Simulation summary

PBE0-D3(BJ)/SMD//B3LYP-D4 predicts that the aqueous cleavage of the Zn-O bond of Zn(OH)(H2O)2-OZn(OH)(H2O)2 (a cluster model of an oxide of In, Ga, Zn or Sn, such as IGZO or ITO) by H2O2 (keeping its O-O bond) (3 further explicit waters, etchant at 1 mol/L, a path on which the metal first binds the new group) (remark: this method missed its lab check; the metal has fewer neighbors than in many solids, so may react far more easily than its film; the metal may hold too few waters; ωB97M-V's barriers on metals are below measured ones; forms with a further bridge, which can be much lower, were left out) has a Δ‡G at 25 °C (greatest increase from the reactants or any preceding local minimum) of 35.6 kJ mol⁻¹ and a log10 of the per-bond transition state theory rate in s⁻¹ at 25 °C in 1 M etchant of 6.6.
PBE0-D3(BJ)/SMD//B3LYP-D4 gives the reaction of the silicon oxynitride model cluster Si(NH2)2(OH)-OSiH3 with aqueous HF2⁻ to break the Si–O bond (3 further explicit waters, etchant at 1 mol/L, associative path) (remark: this method missed its lab check; probably overstates the barrier, as another protonated group would leave first) a Δ‡G at 25 °C (greatest increase from the reactants or any preceding local minimum) of 75.1 kJ mol⁻¹ and a log10 of the per-bond transition state theory rate in s⁻¹ at 25 °C in 1 M etchant of -0.4.
r2SCAN-D4/SMD//B3LYP-D4 gives the Si-C bond-breaking step in wet etching of low-k SiCOH (modeled by the Si(OH)3-CH3 cluster) by H3PO4 in water (3 further explicit waters, etchant at 1 mol/L, dissociative path) (remark: this method missed its lab check) a Δ‡G at 25 °C (greatest increase from the reactants or any preceding local minimum) of 148.5 kJ mol⁻¹ and a log10 of the per-bond transition state theory rate in s⁻¹ at 25 °C in 1 M etchant of -13.2.
ωB97M-V/SMD//B3LYP-D4 predicts that the aqueous cleavage of the Hf-O bond of Hf(OH)3-OTi(OH)3 (a cluster model of doped or mixed HfO2) by HCl (3 further explicit waters, etchant at 1 mol/L, its parts already together, a path on which the metal first binds the new group) (remark: this method missed its lab check; the metal has fewer neighbors than in many solids, so may react far more easily than its film; the metal may hold too few waters; ωB97M-V's barriers on metals are below measured ones; forms with a further bridge, which can be much lower, were left out) has a Δ‡G at 25 °C (greatest increase from the reactants or any preceding local minimum) of 80.0 kJ mol⁻¹ and a log10 of the Eyring rate constant per bond (s⁻¹) at 25 °C and 1 M preassociated etchant of -1.2.
r2SCAN-D4/SMD//B3LYP-D4 gives the aqueous cleavage of the Si-O bond of SiH(OSiH3)2-OSiH3 (a cluster model of hydrogen silsesquioxane) by HF (3 further explicit waters, etchant at 1 mol/L, associative path) (remark: this method missed its lab check) a Δ‡G at 25 °C (greatest increase from the reactants or any preceding local minimum) of 53.8 kJ mol⁻¹ and a log10 of the per-bond transition state theory rate in s⁻¹ at 25 °C in 1 M etchant of 3.4.
r2SCAN-D4/SMD//B3LYP-D4 gives aqueous-phase Si–H hydrolysis by H2O in the SiH(SiH3)2-H cluster model of Si (1 further explicit water, in pure water, direct path with no adduct) (remark: this method missed its lab check) a Δ‡G at 25 °C (greatest increase from the reactants or any preceding local minimum) of 143.3 kJ mol⁻¹ and a log10 of the reaction rate per bond in 1/s from the Eyring equation for pure water at 25 °C of -12.3.
PBE0-D3(BJ)/SMD//B3LYP-D4 gives the Si-N bond-breaking step in wet etching of SiCN (modeled by the Si(CH3)(OH)2-NHSiH3 cluster) by liquid water (3 further explicit waters, in pure water, associative path) (remark: this method missed its lab check; ωB97M-V's Si-N barriers are far below those from measured etch rates) a Δ‡G at 25 °C (greatest increase from the reactants or any preceding local minimum) of 94.3 kJ mol⁻¹ and a log10 of the reaction rate per bond in 1/s from the Eyring equation for pure water at 25 °C of -3.7.
LC-ωPBE-D3(BJ)/SMD//B3LYP-D4 predicts that the aqueous oxidation of the Ge-Si bond of Ge(OSiH3)3-SiH3 (a cluster model of SiGe under its native oxide) by H2O2 (3 further explicit waters, etchant at 1 mol/L, multistep oxidation) (remark: this method missed its lab check; ωB97M-V's barriers for Ge and SiGe are far above those from measured etch rates) has a Δ‡G at 25 °C (greatest increase from the reactants or any preceding local minimum) of 98.6 kJ mol⁻¹ and a log10 of the per-bond transition state theory rate in s⁻¹ at 25 °C in 1 M etchant of -4.5.
ωB97M-V/SMD//B3LYP-D4 gives the aqueous oxidation of the Si-Si bond of Si(AsH2)(SiH3)(OH)-SiH3 (a cluster model of silicon with arsenic) by H2O2 (3 further explicit waters, etchant at 1 mol/L, multistep oxidation) (remark: this method missed its lab check) a Δ‡G at 25 °C (greatest increase from the reactants or any preceding local minimum) of 108.9 kJ mol⁻¹, a log10 of the per-bond transition state theory rate in s⁻¹ at 25 °C in 1 M etchant of -6.3 and a log10 k_Eyring (second order, per bond, k in L mol⁻¹ s⁻¹, dilute limit, 25 °C) of -6.3.
LC-ωPBE-D3(BJ)/SMD//B3LYP-D4 predicts that the aqueous cleavage of the Si-Sb bond of SiH2(OH)-SbH2 (a cluster model of antimony-doped silicon) by HF2⁻ (3 further explicit waters, etchant at 1 mol/L, associative path) (remark: this method missed its lab check; the vibrations don't confirm a saddle) has a Δ‡G at 25 °C (greatest increase from the reactants or any preceding local minimum) of 49.5 kJ mol⁻¹ and a log10 of the per-bond transition state theory rate in s⁻¹ at 25 °C in 1 M etchant of 4.1.
r2SCAN-D4/SMD//B3LYP-D4 gives the attack of H3PO4(aq) that breaks the Si–N bond of Si(NH2)3-NH2 (a cluster representing silicon nitride) (3 further explicit waters, etchant at 1 mol/L, a second alternative to the lowest path found, associative path) (remark: this method missed its lab check; ωB97M-V's Si-N barriers are far below those from measured etch rates) a Δ‡G at 25 °C (greatest increase from the reactants or any preceding local minimum) of 45.7 kJ mol⁻¹.
PBE0-D3(BJ)/SMD//B3LYP-D4 predicts that acid hydrolysis of the In–Sb bond in the InSb cluster model InCl2(H2O)-SbH2 by aqueous H3O⁺ (3 further explicit waters, etchant at 1 mol/L, hydrolysis) (remark: this method missed its lab check; the metal has fewer neighbors than in many solids, so may react far more easily than its film; the metal may hold too few waters; ωB97M-V's barriers on metals are below measured ones) has a Δ‡G at 25 °C (greatest increase from the reactants or any preceding local minimum) of 98.8 kJ mol⁻¹ and a log10 of the per-bond transition state theory rate in s⁻¹ at 25 °C in 1 M etchant of -4.5.
ωB97M-V/SMD//B3LYP-D4 gives the wet-etch reaction in which liquid water breaks the Si-Si bond of silicon modeled as a SiH2(OH)-Si(OH)3 cluster (3 further explicit waters, in pure water, an alternative to the lowest path found, associative path) (remark: this method missed its lab check) a Δ‡G at 25 °C (greatest increase from the reactants or any preceding local minimum) of 116.6 kJ mol⁻¹.
ωB97M-V/SMD//B3LYP-D4 predicts that the aqueous cleavage of the Si-Si bond of SiH2(OH)-SiH(SiH3)2 (a cluster model of silicon) by water (3 further explicit waters, in pure water, an alternative to the lowest path found, associative path) (remark: this method missed its lab check) has a Δ‡G at 25 °C (greatest increase from the reactants or any preceding local minimum) of 87.5 kJ mol⁻¹.
r2SCAN-D4/SMD//B3LYP-D4 gives Ge-H oxidation of GeH2(GeH3)-H (Ge cluster model) by H2O2(aq) (3 further explicit waters, etchant at 1 mol/L, one-step oxidation) (remark: this method missed its lab check; B3LYP-D4 and ωB97M-V disagree, so the saddle may be misplaced; ωB97M-V's barriers for Ge and SiGe are far above those from measured etch rates) a Δ‡G at 25 °C (greatest increase from the reactants or any preceding local minimum) of 92.3 kJ mol⁻¹ and a log10 of the per-bond transition state theory rate in s⁻¹ at 25 °C in 1 M etchant of -3.4.
ωB97M-V/SMD//B3LYP-D4 gives the aqueous cleavage of the In-O bond of In(OH)2(H2O)-OSi(OH)3 (a cluster model of a silicate of In) by water (3 further explicit waters, in pure water, hydrolysis) (remark: this method missed its lab check; the metal has fewer neighbors than in many solids, so may react far more easily than its film; the metal may hold too few waters; ωB97M-V's barriers on metals are below measured ones; forms with a further bridge, which can be much lower, were left out) a Δ‡G at 25 °C (greatest increase from the reactants or any preceding local minimum) of 28.8 kJ mol⁻¹ and a log10 of the reaction rate per bond in 1/s from the Eyring equation for pure water at 25 °C of 7.8.
r2SCAN-D4/SMD//B3LYP-D4 predicts that the hydrolysis of the Si–C bond in Si(OH)3-CH(SiH3)2 (a cluster model of SiC or SiCO) by water in aqueous solution (3 further explicit waters, in pure water, associative path) (remark: this method missed its lab check) has a Δ‡G at 25 °C (greatest increase from the reactants or any preceding local minimum) of 138.5 kJ mol⁻¹ and a log10 of the reaction rate per bond in 1/s from the Eyring equation for pure water at 25 °C of -11.5.
ωB97M-V/SMD//B3LYP-D4 predicts that Si–N bond scission by NH4⁺/HF2⁻ in water for the Si(NH2)2F-NHSiH3 cluster model of silicon nitride (3 further explicit waters, etchant at 1 mol/L, its parts already together, an alternative to the lowest path found, associative path) (remark: this method missed its lab check; ωB97M-V's Si-N barriers are far below those from measured etch rates) has a Δ‡G at 25 °C (greatest increase from the reactants or any preceding local minimum) of 41.6 kJ mol⁻¹.
LC-ωPBE-D3(BJ)/SMD//B3LYP-D4 predicts that aqueous-phase Nb–O bond scission by HF + H3O⁺ in the Nb2O5 model cluster NbO(OH)2-ONbO(OH)2 (3 further explicit waters, etchant at 1 mol/L, its parts already together, a path on which the metal first binds the new group) (remark: this method missed its lab check; the metal has fewer neighbors than in many solids, so may react far more easily than its film; the metal may hold too few waters; ωB97M-V's barriers on metals are below measured ones; forms with a further bridge, which can be much lower, were left out) has a Δ‡G at 25 °C (greatest increase from the reactants or any preceding local minimum) of 31.7 kJ mol⁻¹ and a log10 of the Eyring rate constant per bond (s⁻¹) at 25 °C and 1 M preassociated etchant of 7.2.
PBE0-D3(BJ)/SMD//B3LYP-D4 gives Si-H cleavage by HF(aq) in Si(OH)2F-H (3 further explicit waters, etchant at 1 mol/L, an alternative to the lowest path found, associative path) (remark: this method missed its lab check) a Δ‡G at 25 °C (greatest increase from the reactants or any preceding local minimum) of 67.6 kJ mol⁻¹.
ωB97M-V/SMD//B3LYP-D4 gives the Si-O bond-breaking step in wet etching of low-k SiCOH (modeled by the Si(CH3)2F-OSiH3 cluster) by HF in water (3 further explicit waters, etchant at 1 mol/L, associative path) (remark: this method missed its lab check) a Δ‡G at 25 °C (greatest increase from the reactants or any preceding local minimum) of 68.8 kJ mol⁻¹, a log10 of the per-bond transition state theory rate in s⁻¹ at 25 °C in 1 M etchant of 0.7 and a log10 k_Eyring (second order, per bond, k in L mol⁻¹ s⁻¹, dilute limit, 25 °C) of 0.7.
LC-ωPBE-D3(BJ)/SMD//B3LYP-D4 gives the aqueous cleavage of the Si-O bond of SiF-O at a corner of the cage Si4O6, whose other corners bear H (a cluster model of SiO2) by F⁻ (3 further explicit waters, etchant at 1 mol/L, associative path) (remark: this method missed its lab check; rough, as its top isn't a saddle) a Δ‡G at 25 °C (greatest increase from the reactants or any preceding local minimum) of 44.4 kJ mol⁻¹ and a log10 of the per-bond transition state theory rate in s⁻¹ at 25 °C in 1 M etchant of 5.0.
ωB97M-V/C-PCM//B3LYP-D4 predicts that OH⁻-induced Si–H bond rupture in Si(SiH3)2F-H (a molecular model of silicon) in aqueous media (3 further explicit waters, etchant at 1 mol/L, associative path) (remark: this method missed its lab check) has a Δ‡G at 25 °C (greatest increase from the reactants or any preceding local minimum) of 48.9 kJ mol⁻¹ and a log10 of the per-bond transition state theory rate in s⁻¹ at 25 °C in 1 M etchant of 4.2.
ωB97M-V/C-PCM//B3LYP-D4 predicts that the aqueous cleavage of the Ta-N bond of TaO(OH)2-NHTaO(OH)2 (a cluster model of the oxidised surface of a nitride of Ta) by HF2⁻ (3 further explicit waters, etchant at 1 mol/L, a path on which the metal first binds the new group) (remark: this method missed its lab check; the metal has fewer neighbors than in many solids, so may react far more easily than its film; the metal may hold too few waters; ωB97M-V's barriers on metals are below measured ones; forms with a further bridge, which can be much lower, were left out) has a Δ‡G at 25 °C (greatest increase from the reactants or any preceding local minimum) of 57.8 kJ mol⁻¹ and a log10 of the per-bond transition state theory rate in s⁻¹ at 25 °C in 1 M etchant of 2.7.